Computed values

Crystal & Symmetry & Case & Method & Remark & Result \\
\hline
Ca-Ag-Ga compound CaAg$_{3}$Ga$_{2}$ & P6/mmm & aluminum atom occupying a gallium lattice site, 1 in 12 & MS1 & - & density of states within about 0.4 eV of the Fermi level 0.369 states/eV per atom \\
BaAlAsPO8 & P3m1 & - & r2SCAN & - & bulk modulus 78 GPa \\
Pd$_{2}$Pt$_{2}$Ni$_{4}$Si$_{3}$Ge & Pm & - & r2SCAN & - & mean distance from Ge to its 9 nearest neighbours 2.512 Å; mean distance from Si to its 9 nearest neighbours 2.443 Å \\
InGa$_{2}$N$_{2}$As & Imm2 & (100) slab, 3.4 Å film & MS-B86bl & - & calculated band gap 0.50 eV \\
Pd-Ni-Sn compound Pd$_{2}$NiSn$_{4}$ & R$\bar{3}$m & (10$\bar{1}$1) slab, 10.8 Å film & HSE06 & - & work function 4.40 eV \\
Rb$_{3}$K$_{2}$CuAs$_{2}$ (rubidium potassium copper arsenide) & R$\bar{3}$m & - & r2SCAN+D4+SOC & - & volume 32.3 Å³/atom \\
LiScC$_{2}$O$_{6}$ & R$\bar{3}$ & neutral carbon vacancy defect, 30-atom cell & HSE06 & - & mean outward shift of the defect site's first shell of neighbours -0.172 Å; largest shift of a host atom 0.862 Å \\
PtSnS (platinum tin sulfide) & Pca2$_{1}$ & - & SevenNet-0 (machine-learned potential) & without LO-TO splitting & highest zone-center phonon frequency 283 cm-1 \\
alpha-gallium oxide & - & vanadium atom occupying a gallium lattice site, 1 in 16 & r2SCAN & - & lattice constant a 4.991 Å; lattice constant c 13.46 Å; mean distance from the doped site to its 6 nearest neighbours 2.018 Å; change in volume per atom 0.406 % \\
Ag$_{3}$VSe$_{4}$ (silver vanadium selenide) & P$\bar{4}$3m & - & r2SCAN & - & hole mass (harmonic mean over directions) 0.625 m_e \\
TiSn3S6Se2 & P3m1 & neutral Sn vacancy (site 3 of 3), 36-atom cell & LDA & - & calculated gap between filled and empty levels 0.000 eV \\
CdZnSSe & Pm & (010) slab, 18.1 Å film & MS-PBEl & doubtful: it includes the strain energy of another functional's geometry & surface energy 0.20 J/m2 \\
ZnGe$_{2}$O$_{5}$ & C2/c & - & MACE-MPA-0 (machine-learned potential) & - & shear modulus (Hill average) 58.17 GPa; Young's modulus (Hill average) 153.7 GPa; highest zone-centre vibration of the computed cell 802.1 cm⁻¹; Poisson's ratio (Hill average) 0.321; longitudinal speed of sound in a polycrystal 6.560 km/s; transverse speed of sound in a polycrystal 3.369 km/s \\
SrCaPd6Ga & Cm & - & r2SCAN+rVV10 & - & volume 18.3 Å³/atom \\
Pb$_{2}$Sn$_{2}$SeTe$_{3}$ & R$\bar{3}$m & (10$\bar{1}$0) slab, 6.4 Å film & r2SCAN & - & calculated band gap 0.31 eV \\
iridium oxide & P4$_{2}$/mnm & (100) slab, 9.0 Å film & MACE-MPA-0 (machine-learned potential) & - & surface energy 1.73 J/m2 \\